Computed values

crystal  system  theory  remark  Bader charge of the reacting Ru atom at the transition state [e]  Bader charge of the reacting C atom at the transition state [e]  Bader charge of the reacting H atom at the transition state [e]
Ru(0001) (clean surface)  reaction Hf(NMe2)4 → C8H23HfN4* + H* (by C-H scission; Hf(NMe2)4 = tetrakis(dimethylamido)hafnium) at a full inhibitor layer of (dimethylamino)dimethyl(octyl)silane (bound by SiMe2(nOct)(NMe2) → SiC12H28N* + ½ H2; 1.9 per nm²), less one molecule per cell,, lateral cell area: 1.57 nm²  r2SCAN+rVV10  an unconfirmed saddle; the inhibitors move aside, over an unknown barrier; the reference layer relaxed to a lower form  0.06  0.32  -0.13